Computed values

formula & space group & method & magnetic moment per atom [μ_B/atom] \\
\hline
TiNbMo & Fmm2 & r²SCAN+rVV10 & 0.00 \\
tetragonal Ga$_2$SeS$_2$ & I4$_1$md, no. 109 & r²SCAN+rVV10 & 0.00 \\
tetragonal GaAgGeSe$_4$ & I-4, no. 82 & r²SCAN+rVV10 & 0.00 \\
trigonal CuRh$_2$ & P-3m1, no. 164 & r2SCAN & 0.00 \\
AgCu2SbSe4 & I-42m & r²SCAN+rVV10 & 0.00 \\
hexagonal Ni$_2$SbTe$_2$ & P6$_3$/mmc, no. 194 & r²SCAN+rVV10 & 0.00 \\
wolframite-type TaScO$_4$ & - & PBE0 & 0.00 \\
orthorhombic AlCo$_6$Mn$_5$ & Cmmm, no. 65 & r2SCAN & 1.67 \\